Within r2SCAN shifted to the HSE06 gap, AsMnNdO in P4/nmm, #129 is found to have a n(E ⊥ c) at 589 nm of 3.45 and a refractive index along the c axis at 589 nm of 3.13. Al8Fe9Sc2 in R-3m, #166 was studied in DFT-r2SCAN, where its electronic density of states at the Fermi level N(EF) equals 0.46 per eV per atom. RbAu2As in Cmcm was studied in r2SCAN+rVV10, where its electron DOS effective mass equals 0.37 m₀, its effective DOS Nc (T = 300 K) equals 5.7e+18 cm^-3, its E_CB2 − E_CB1 equals 0.23 eV, its valence-band hole effective mass equals 0.70 m₀, its hole DOS effective mass equals 2.1 m₀ and its NV (300 K) equals 7.6e+19 cm^-3. Within DFT-r2SCAN, GaZnZr6 in Pm-3, #200 is found to have a Zr 4d PDOS at EF (states/eV/Zr atom) of 0.41, a Zn 3d PDOS at EF (states/eV/Zn atom) of 0.008, a Ga 4s PDOS at EF (states/eV/Ga atom) of 0.029 and a Ga 4p PDOS at EF (states/eV/Ga atom) of 0.11.